DFT results

1. a-InGaZnO (In:Ga:Zn = 3:1:1), O atom (neighbours Ga at 1.88 Å (which has 4 O), In at 2.13 Å (5 O), In at 2.20 Å (5 O), In at 2.59 Å (4 O); 2.74 Å from the defect) at an O vacancy (charge 0; the missing O was bonded to 2 In and 1 Zn; nearest metals In at 2.0 Å, Zn at 2.1 Å, In at 2.6 Å, In at 2.7 Å and Ga at 3.4 Å), spectral broadening 1 eV, measured ZnO peak used as the energy calibration standard: r2SCAN with half a core hole (remark: such values missed their lab check; a learned potential made the glass; it may ionize in a larger cell) X-ray absorption onset E_onset at the O K edge (0.25 Mb criterion) 531.38 eV, O K-edge absorption centroid position in the 528–548 eV window 538.12 eV, energy position of peak 1 of 3 in the O K-edge X-ray absorption near-edge structure 535.4 eV, O K-edge XAS peak position (peak 2 of 3) 538.2 eV, hν at O K-edge XAS peak 3 of 3 545.1 eV
2. AlMe3 adsorbed on fluorinated α-Al2O3(0001), with 5.1 terminal F and 5.1 bridging F per nm², intact molecule, surface coverage 0.73 nm^-2: r2SCAN+rVV10 (remark: not checked against measurements; partly dissociated, with a bond stretched by over 18%; counts from the monomer, though the vapour can be largely dimers; at best metastable, as a reacted form is lower in r2SCAN+rVV10) ΔE_ads (negative means binding) -1.71 eV
3. gaseous TiF2(NH2), name: amidodifluorotitanium: ωB97X-D3(BJ) distance from the titanium centre to a ligand fluorine atom 1.789 Å, distance between the titanium and nitrogen atoms 1.890 Å, θ(F–Ti–F) 125 degrees, minimum F-Ti-N angle 117 degrees, maximum F-Ti-N angle 118 degrees
4. beta-Si3N4, interstitial hydrogen atom, net spin moment: 1 μB for charge 0, 0 μB for charge -1, metastable defect configuration for charge -1: DFT-HSE06 (remark: one charge is never the lowest (negative U); such energies were too low in their lab check) vertical emission energy for radiative electron capture at charge state 0 1.36 eV, vertical excitation energy from the defect level to the CBM, initial charge state -1 5.02 eV, Eem^vert (h⁺ capture, initial q = -1) 0.75 eV, optical ionization energy (vertical) for hole detrapping from charge 0 4.41 eV
5. a-InGaZnO (In:Ga:Zn = 5:1:3), O atom (bonded to 3 In; 2.65 Å from the defect) at an O vacancy (charge +2; the missing O was bonded to 1 Ga and 2 Zn; nearest metals Zn at 2.4 Å, Zn at 2.5 Å, Ga at 2.7 Å, In at 2.9 Å and Ga at 3.4 Å): DFT-r2SCAN (remark: not checked against measurements; a learned potential made the glass; without the cell's charged background, about 0.2 eV higher per unit of positive charge; with the core hole its sign may differ) ΔEB(O 1s, initial state) with respect to the pristine-film O average 0.03 eV, initial-state chemical shift of the O 1s XPS binding energy from the same atom's defect-free value 0.19 eV
6. gaseous MoOBr⁻, triplet, anion of: bromooxomolybdenum: ωB97X-D3(BJ) (remark: a ground state's spin is unsure) net atomic charge of molybdenum in the Hirshfeld scheme -0.12 e, net atomic charge of oxygen in the Hirshfeld scheme -0.47 e, net atomic charge of bromine in the Hirshfeld scheme -0.42 e, net Hirshfeld spin population at the Mo site 2.00, net Hirshfeld spin population at the O site -0.04, net Hirshfeld spin population at the Br site 0.05
7. ordered Hf0.5Zr0.5O2 [Pc], titanium substitutional on hafnium, polar orthorhombic phase, Hf and Zr in alternate (001) planes, charge +2, spin 1, about C1 symmetry, nucleus: O with 1 Ti at 1.94 Å, 2 Zr at 2.16 to 2.36 Å and 1 Hf at 2.31 Å, 2.66 Å from the atom with the most spin: DD-PBE0 on HSE06 geometries (remark: a lower, rearranged state exists) isotropic hyperfine interaction with the oxygen-17 nucleus -2.48 MHz, ¹⁷O axial hyperfine parameter b with A∥ = a + 2b -2.85 MHz, ¹⁷O quadrupole coupling constant 1.30 MHz, Voronoi spin population of the atom 0.031 electrons
8. amorphous Ga-Zn oxide (Ga:Zn = 1:1), O atom (bonded to 2 Ga; 2.79 Å from the defect) at an O vacancy (charge 0; the missing O was bonded to 1 Ga and 3 Zn; nearest metals Zn at 1.5 Å, Ga at 1.7 Å, Zn at 1.8 Å, Zn at 2.5 Å and Ga at 3.3 Å): DFT-r2SCAN (remark: not checked against measurements; a learned potential made the glass; with the core hole its sign may differ) ΔEB(O 1s, initial state) with respect to the pristine-film O average -0.83 eV, initial-state chemical shift of the O 1s XPS binding energy from the same atom's defect-free value -0.28 eV
9. gas-phase dissociative electron attachment e⁻ + BF3(NCMe) → BF2(NCMe) + F⁻, NCMe: acetonitrile: r2SCAN-D4//ωB97X-D3(BJ) (remark: not checked against measurements) thermochemical threshold Eth(0 K) 2.36 eV
10. the reaction Rh(CH2CHCHCH2)* → Rh* + CH2CHCHCH2* on Rh(211): RPBE//rev-vdW-DF2 (remark: this method puts whole depositions too far uphill) reaction energy with each species adsorbed separately -0.06 eV
11. AlN [F-43m], slip by 1/2[110] on (001), between atomic planes 1.09 Å apart: DFT-r2SCAN modulus of the Burgers vector for this slip 3.090 Å
12. amorphous In-Ga-O with In:Ga = 1:1, O atom (bonded to 1 In and 2 Ga; 3.42 Å from the defect) (the higher in coupling of 2 such) at interstitial H (charge +1; as a hydroxyl; nearest metals In at 2.6 Å, In at 2.7 Å, In at 2.7 Å, In at 3.0 Å and Ga at 3.0 Å): HSE06 on r2SCAN geometries (remark: such values missed their lab check; a learned potential made the glass; includes a lasting rearrangement of the glass) ¹⁷O QCC (C_Q) 6.80 MHz
13. isolated Mo adatom on Ta(110) whose top layer contains W at a fraction of 1/4: transition-state theory on RPBE with r2SCAN+rVV10's prefactor (remark: not checked against measurements; the added element's arrangement is assumed) jump rate per path along the easiest diffusion direction at 25 °C 6.1e-08 s⁻¹, jump rate per path along the easiest diffusion direction at 100 °C 0.00057 s⁻¹, jump rate per path along the easiest diffusion direction at 250 °C 19 s⁻¹, jump rate per path along the easiest diffusion direction at 400 °C 6000 s⁻¹
14. amorphous In-Ga-Zn oxide (In:Ga:Zn = 1:1:4), In atom (neighbours O at 2.07, 2.08, 2.10, 2.15 and 2.19 Å; nearest metal Ga at 2.86 Å; 2.41 Å from the defect) at an O vacancy (charge +1; the missing O was bonded to 1 In and 3 Zn; nearest metals Zn at 1.7 Å, Zn at 1.7 Å, Zn at 1.9 Å, In at 2.4 Å and Ga at 3.6 Å): HSE06 on r2SCAN geometries (remark: not checked against measurements; a learned potential made the glass; this method's Ga and In couplings were 30 to 70% too small in two measured radicals; the isotropic part lacks core polarization; this form is never the stable one in HSE06) A_iso(¹¹⁵In) -43.8 MHz, smallest-magnitude eigenvalue of the In-115 hyperfine matrix -37.8 MHz, second-strongest principal hyperfine coupling to the indium-115 nucleus -46.7 MHz, A_max(¹¹⁵In) (hyperfine principal value of largest magnitude) -47.0 MHz
15. beta-Ga2O3 [C2/m], interstitial oxygen, most stable configuration of each charge state: DFT-HSE06 (remark: not checked against measurements) min eig(Pij), elastic dipole tensor, q = -2, EF − E_VBM = 0 (positive for expansion) -2.6 eV, second-largest principal value of the elastic dipole tensor Pij at q = -2 with the Fermi level at the valence band edge (positive sign for expansion) 16.8 eV, largest principal value of the elastic dipole tensor in charge state -2 with the Fermi level at the VBM (positive for lattice expansion) 24.0 eV
16. diamond cubic Si, interstitial cadmium atom, charge +1, spin 1/2, about Td symmetry, nucleus: Si with 4 Si at 2.36 Å, 7.08 Å from the atom with the most spin, mean of 4 alike: r2SCAN on HSE06 geometries (remark: this charge is never the stable one; probably depends on the cell's size) Voronoi spin population of the atom 0.001 electrons